First-principles data

HISS run on oxygen vacancy near the a-Hf₀.₅Zr₀.₅O₂/a-SiO₂ interface, 5.4 Å into the amorphous SiO2 from interface 1, total charge 0, reaction: Si-Si + H2 → Si-H + H-Si (remark: one path at one site in one model; the products have a lower arrangement; not checked against measurements) finished: EFS relative to neutral site + H₂(g) = 1.61 eV
HISS run on an O vacancy near the interface of HfO2 on Si(001), 6.5 Å into the amorphous HfO2 from interface 1, the upper (001) face of Si against HfO2, total charge 0, reaction: the O vacancy + H2 → 2 H on its cations (remark: one path at one site in one model; the H2 is bound to the site; not checked against measurements) finished: EFS relative to neutral site + H₂(g) = -1.43 eV